Calculated properties

GeSe₃Tb in P2₁/c, No. 14 by r2SCAN+D4 → exfoliation energy 31.2 meV/Å², exfoliation energy without the dispersion term 16.1 meV/Å²
Mg₁₁S₁₆ScZn₄ in I4/mmm, No. 139 by DFT (r2SCAN) → bulk modulus 83 GPa
Bi3TeS2 in P-3m1 by r2SCAN+rVV10 → volume 30.1 Å³ per atom
AgO₆TeV in P3̄1c, No. 163 by DFT (r2SCAN) → mean surface energy of the equilibrium shape 0.51 J/m², share of the equilibrium shape on its main form of face 48 %, flatness of the equilibrium shape 1.85, elongation of the equilibrium shape 1, sphericity of the equilibrium shape 0.88, formation energy of a 5 nm particle -1.354 eV per atom
LaPrF6 in P321 by hybrid DFT (HSE06) (remark: 4f levels left out) → computed least direct gap 9.86 eV
TiO₂ (titanium dioxide) in C2/m, No. 12 by DFT (r2SCAN) → computed band gap 2.71 eV [expt.: TiO2 (anatase, I41/amd): band gap = 3.3 eV]
Pd4AgHg3 in P4/mmm by DFT (r2SCAN) → bulk modulus 133 GPa
Pu4Ge3 in I-43d by DFT (r2SCAN) → density 11.65 g/cm³, energy above competing phases 27 meV/atom, cohesive energy 4.19 eV/atom, states at Fermi level 0.89 per eV per atom
(101)-oriented Mg₃Ni₂ surface in P4₂/mnm, No. 136 by the study of adsorption in BEEF-vdW (on RPBE's structures) → spread of the adsorption energy of H over BEEF-vdW's ensemble 0.07 eV
AsBiTi₂ in P6₃/mmc, No. 194 by DFT (r2SCAN) (remark: with spin-orbit coupling) → energy above competing phases 32 meV/atom
W2MoSe3S3 in Cmc21 by r2SCAN+rVV10 → net moment 0.00 μB per atom
Ca₂Cd₂S₅Sr in R3m, No. 160 by G0W0 with spin-orbit coupling → computed band gap 3.88 eV
Ba₅F₂₁Mo₄O₈Sb in P1, No. 1 by DFT (r2SCAN) → energy of formation -3.15 eV per atom
HfO2 in Pca21 by DFT (r2SCAN) → net moment 0.00 μB per atom
BaHfN2 in P4/nmm by DFT (r2SCAN) → density 7.97 g/cm³, energy above competing phases -115 meV/atom, cohesive energy 6.07 eV/atom
SbSe2 in C2/m by hybrid DFT (HSE06) → computed band gap 1.30 eV